Calculated properties

HISS + one-dimensional multiphonon theory with HSE06 coupling gives the point defect As_i in diamond cubic elemental silicon in No. 227 (net spin 0 μB at charge +1 and 1 μB at charge 0) (remark: one vibration describes it poorly; such values missed their lab check badly, and real capture can be far faster) a direct multiphonon hole capture cross-section at 300 K, charge state 0 of 1.5e-17 cm².

RPBE gives the point defect Sc_Co in alpha-cobalt metal a solute local moment of -0.3 Bohr magnetons and a total magnetization change on defect formation of -3.9 Bohr magnetons.

RPBE on r2SCAN geometries predicts that Al migration by the interstitial mechanism in VN in P-6m2 (remark: not checked against measurements) has an E_m (3D) of 2.29 eV and an E_sol of Al at the highest saddle point (μ_Al = E_bulk) of 10.49 eV.

PBE0-D3(BJ) predicts that gaseous MoF5(OiPr) has a min. d(Mo-F) (central atom–ligand) of 1.838 Å, a longest Mo–F distance from central atom to ligand of 1.854 Å, a Mo-O bond length (central atom to ligand) of 1.789 Å, an IAO charge on the central Mo of 2.24 e and a Q_Bader of the central Mo of 3.21 e.

ωB97M-V/SMD//B3LYP-D4 gives the intermediate in the aqueous oxidation of the Si-H bond of Si(SiH3)(CH3)(OH)-H (a cluster model of silicon with carbon) by HO2⁻ (3 further explicit waters, etchant at 1 mol/L, multistep oxidation; at this point: adduct) a Wiberg bond index of the Si–H bond to the leaving group of 0.86, an IAO partial charge of the central Si of 1.08 e and an IAO-derived partial atomic charge on the H being displaced of -0.20 e.

RPBE predicts that an isolated Cu adatom at the A step of stepped Pt(111) (square microfacet) (remark: the same calculation in r2SCAN+rVV10 missed its lab check on barriers) has a terrace migration energy for hopping, upper terrace of 0.165 eV, a step-edge diffusion barrier (hopping along the step's foot) of 0.536 eV, a step-descent barrier by hopping, from the upper step edge of 0.225 eV, an ES barrier for descent by hopping, E_saddle(step) − E_saddle(terrace) of -0.015 eV, an interlayer diffusion barrier by the exchange (push-out) mechanism, from the upper step edge of 0.550 eV and an Ehrlich–Schwoebel barrier for exchange (step-descent saddle energy minus terrace saddle energy) of 0.310 eV.

r2SCAN+rVV10 gives the reaction AlCl3(CO)* + 3 H* (on O) → Al vacancy holding 3 H + AlCl3(CO)(g) at a top Al atom (originally bonded to 3 O) on clean (0001)-oriented α-Al2O3 slab (1.37 nm² cell) (remark: not checked against measurements; a state may be metastable) a desorption energy of the volatile etch product of 2.82 eV.

CCSD(T)//ωB97X-D3(BJ) predicts that the ZrF + H⁻ channel of DEA to gaseous ZrHF (remark: not checked against measurements; a ground state's spin is unsure) has a 0 K thermochemical threshold energy of 2.07 eV.

PBE0-D3(BJ)//ωB97X-D3(BJ) predicts that the gas-phase dissociative electron attachment e⁻ + Mg(NEt2)(OH) → Mg(OH)⁻ + NEt2 (remark: not checked against measurements) has a 0 K thermochemical threshold energy of 1.69 eV.

HSE06-D3(BJ)//r2SCAN+rVV10 gives the reaction Ga* + 3 F* + H(Me2amd)(g) → Ga vacancy + GaF2(Me2amd)(g) + HF(g) (Me2amd = N,N'-dimethylacetamidinate) at a top Ga atom (originally bonded to 5 F) on fivefold site of GaF3(01-12) (2.01 nm² cell) (remark: r2SCAN+rVV10 missed its lab check on which materials etch) an energy of the overall reaction per atom removed of 3.46 eV.

RPBE//rev-vdW-DF2 predicts that the reaction CH3C(C)CHC(CH3)CHO* + O* → CH3C(C)CHC(CH3)CO* + OH* on Ru(0001) (remark: a lower path, on which other bonds change too, may exist) has an activation energy relative to the separately adsorbed reactants of 1.57 eV.

binary-encounter-Bethe (BEB) theory on Hartree-Fock orbitals with an ωB97M-V threshold gives gaseous BOCl (name: chlorooxoboron) (remark: not checked against measurements) an electron-impact ionisation rate coefficient for Maxwellian electrons at kT = 2 eV of 4.3e-17 m³/s, an electron-impact ionisation rate coefficient for Maxwellian electrons at kT = 3 eV of 5.3e-16 m³/s, an electron-impact ionisation rate coefficient for Maxwellian electrons at kT = 5 eV of 4.8e-15 m³/s and an electron-impact ionisation rate coefficient for Maxwellian electrons at kT = 10 eV of 3.1e-14 m³/s.

DFT-r2SCAN gives Zn_Ga-H_i in wurtzite gallium(III) nitride in No. 186 (charge 0, C3v symmetry, local vibrational mode: the highest of 3, mainly a stretch of N-H) a harmonic vibrational wavenumber of 3511 1/cm, a harmonic vibrational frequency of the deuterated defect (H → D) of 2554 1/cm and a harmonic wavenumber after ¹⁴N → ¹⁵N isotope substitution at an N site 1.01 Å from the defect H atom of 3504 1/cm.

B2GP-PLYP-D3(BJ)//ωB97X-D3(BJ) predicts that the gas-phase dissociation Hf(MeCp)2(OMe) → Hf(MeCp)(OMe) + MeCp (remark: not checked against measurements) has a bond dissociation energy at 0 K of 4.56 eV.

DFT-r2SCAN predicts that Si vacancy in WSi2 in I4/mmm has a relaxation volume in a 225-site supercell of -2.3 Å³ and a minimum distance between the vacant lattice site and Si of 2.43 Å.

r2SCAN with semicore states gives an O atom (bonded to 1 Ga and 3 Zn at 1.84 to 2.05 Å) in amorphous form of InGaZnO4 (defect-free, quenched sample 8) (remark: such values missed their lab check; a learned potential made the glass) a ¹⁷O quadrupole coupling constant (C_Q) of -2.45 MHz.

a collision-limit estimate on CCSD(T)//PBE0-D3(BJ) gives the gas-phase reaction Si(NH2)(OMe)3 → Si(NH2)(OMe)2 + OMe (remark: not checked against measurements) a log10 of the upper limit to the high-pressure-limit rate constant (s⁻¹) at 200 °C of -38.1, a log10 of the upper limit to the high-pressure-limit rate constant (s⁻¹) at 300 °C of -28.1 and a log10 of the upper limit to the high-pressure-limit rate constant (s⁻¹) at 400 °C of -21.1.

r2SCAN + T-matrix and Boltzmann transport gives Nb on Si's site in 4H-SiC in P63mc (4H polytype, quasi-cubic (k) Si site, charge +1, no free-carrier scattering, averaged over directions) (remark: this method missed its lab check on dopants that give free carriers; the defect's scattering is probably a little low) a lattice thermal conductivity κ_L (300 K, 1e17 defects/cm³) of 426 W m-1 K-1, a lattice thermal conductivity at 300 K for a defect concentration of 1 × 10¹⁸ cm⁻³ of 403 W m-1 K-1, a phonon thermal conductivity at 300 K and a defect density of 1 × 10¹⁹ cm⁻³ of 315 W m-1 K-1 and a phonon thermal conductivity at 300 K and a defect density of 1 × 10²⁰ cm⁻³ of 171 W m-1 K-1.

LAK + Landauer transport gives the Σ3 (112) symmetric tilt grain boundary about the [1-10] axis in CsCl-type NiAl, with P substituting for Ni (1.24 solute atoms per nm²) (remark: the same calculation in r2SCAN missed its lab check on pure metals' clean boundaries; may not be converged) a change in specific resistance relative to the clean grain boundary of 0.191 fΩ m², a specific resistance of 0.497 fΩ m², a mean reflection coefficient for electrons of 34.2 % and a Landauer conductance per unit area of 0.6877 ×10¹⁵ S/m².

r2SCAN+rVV10//rev-vdW-DF2 predicts that CHCHO* dissociation into HCO* and CH* on Mo(110) (remark: not checked against measurements) has a reaction energy with each species adsorbed separately of -0.68 eV.

RPBE gives a Ge dangling bond (backed by three O) near the interface of GeO2 on Ge(001) (3.7 Å into the amorphous GeO2 from interface 2, total charge 0, reaction: Ge-H + H2O → Ge-OH + H2) (remark: one path at one site in one model; the products have a lower arrangement; not checked against measurements) a FS energy vs. lone neutral passivated center and H2O(g) of 0.72 eV.

LAK on r2SCAN geometries gives an O atom (bonded to 3 In at 2.09 to 2.13 Å) in amorphous In-Zn oxide (In:Zn = 5:1) (defect-free, quenched sample 1) (remark: such values missed their lab check; a learned potential made the glass) a ¹⁷O quadrupole coupling constant (C_Q) of 4.77 MHz.

r2SCAN on r2SCAN+rVV10 geometries predicts that a C atom (bonded to 3 H and C; one of 2 alike) of intact adsorbed acetylacetone (enol) on pristine NiSi(010) in the Pnma setting with b as the smallest lattice parameter (coverage 0.89 per nm²) (remark: the thin slab distorts; the surface is metastable, as it has a lower form) has a net Bader charge of the carbon atom in the ground state of 0.07 e, a final-state partial charge on C from Bader analysis, including the charge of the core hole of -1.11 e, a Bader electron gain ΔN of the adsorbate in response to core ionization (overestimates the transferred charge) of 0.46 and an initial-state C 1s CLS range over like atoms (max − min) of 0.08 eV.

PBEsol ΔSCF on r2SCAN+rVV10 geometries predicts that a Cl atom (bonded to Ga of the surface) of reacted SiH2Cl2 (split into ClH2Si (on As) and Cl (on Ga)) on bare GaAs(110) (coverage 0.74 per nm²) (remark: not checked against measurements; other products may be lower) has a Cl 2p3/2 XPS chemical shift referenced to the Cl atom bonded to Si in the free SiH2Cl2 molecule of -3.54 eV.